Computed values

With DFT-r2SCAN, we obtain for K2O8PbS2 (space group R-3m, #166) a phonon contribution to the Helmholtz free energy (T = 50 K) of 78 meV/atom, a phonon contribution to the Helmholtz free energy (T = 100 K) of 75 meV/atom, a phonon contribution to the Helmholtz free energy (T = 200 K) of 61 meV/atom, a phonon contribution to the Helmholtz free energy (T = 298 K) of 40 meV/atom, a phonon contribution to the Helmholtz free energy (T = 600 K) of -59 meV/atom and a phonon contribution to the Helmholtz free energy (T = 1000 K) of -242 meV/atom.
With DFT-r2SCAN, we obtain for perovskite LaO3Tm a phonon contribution to the Helmholtz free energy (T = 50 K) of 51 meV/atom, a phonon contribution to the Helmholtz free energy (T = 100 K) of 48 meV/atom, a phonon contribution to the Helmholtz free energy (T = 200 K) of 35 meV/atom, a phonon contribution to the Helmholtz free energy (T = 298 K) of 13 meV/atom, a phonon contribution to the Helmholtz free energy (T = 600 K) of -93 meV/atom and a phonon contribution to the Helmholtz free energy (T = 1000 K) of -291 meV/atom.